[a learned potential (on structures that it relaxed and DFT didn't)] pyrochlore holmium tin oxide, ion: O, by: vacancy, directions: 1: ML-potential V_O hopping barrier E_mig for the easiest percolating pathway = 0.86 eV
[a learned potential (on structures that it relaxed and DFT didn't)] LiNiMnO4 (Imma, orthorhombic), ion: O, by: vacancy, directions: 1: ML-potential V_O hopping barrier E_mig for the easiest percolating pathway = 1.68 eV
[a learned potential (on structures that it relaxed and DFT didn't)] Ba5Ta4O15 (P-3m1), ion: O, by: vacancy, directions: 1: ML-potential V_O hopping barrier E_mig for the easiest percolating pathway = 1.42 eV
[a learned potential (on structures that it relaxed and DFT didn't)] CsDyO2 (P6_3/mmc, hexagonal), ion: O, by: vacancy, directions: 1: ML-potential V_O hopping barrier E_mig for the easiest percolating pathway = 1.02 eV
[a learned potential (on structures that it relaxed and DFT didn't)] orthorhombic lanthanum scandium oxide (Pnma, orthorhombic), ion: O, by: vacancy, directions: 1: ML-potential V_O hopping barrier E_mig for the easiest percolating pathway = 0.76 eV